Calculations on UB2 (P6/mmm) with optB88-vdW yield a total magnetic moment per atom of 0.00 μ_B/atom.
With B3LYP, we obtain for diiron arsenide (Fe2As) (P4/nmm, no. 129) (remark: in its own antiferromagnetic order) a total magnetic moment per atom of 0.00 μ_B/atom.
With optB88-vdW, we obtain for hexagonal close-packed terbium (remark: 4f moments left out) a total magnetic moment per atom of 0.00 μ_B/atom. As measured, it has a saturation moment per atom of 9.34 μB (extrapolated to 0 K).
Calculations on C15 NbCo2 (Fd-3m) with BLYP yield a total magnetic moment per atom of 0.12 μ_B/atom.
With PBE+U, we obtain for MoCeO4Cl (Pc, no. 7) a total magnetic moment per atom of 0.14 μ_B/atom.
With r2SCAN+U, we obtain for kagome-staircase nickel orthovanadate a total magnetic moment per atom of 0.15 μ_B/atom.
With hybrid DFT (HSE06), we obtain for Pd (Fm-3m) a total magnetic moment per atom of 0.48 μ_B/atom.
Calculations on B2 RuHf with AM05 yield a total magnetic moment per atom of 0.00 μ_B/atom.